Calculated properties

Calculations on an adatom of Ru on free-standing monolayer 2H-MoS2 with HSE06 (remark: such sites, shapes and spins missed their lab check) yield an elevation of the ruthenium atom above the sheet's outer plane of atoms with charge 0 of 1.22 angstrom, a Bader charge of the Ru atom in charge state 0 of 0.37 e, a N_↑ − N_↓ (q = -1) of 1 μ_B, a shortest Ru–S bond length, charge state -1 of 2.17 angstrom, an elevation of the ruthenium atom above the sheet's outer plane of atoms with charge -1 of 1.13 angstrom and a Bader charge of the Ru atom in charge state -1 of 0.24 e.